Within r2SCAN+rVV10, La₂YSb₂ (P4/mbm, No. 127) is found to have a magnetisation of 0.058 T and a spin polarisation at Fermi level of 58 %.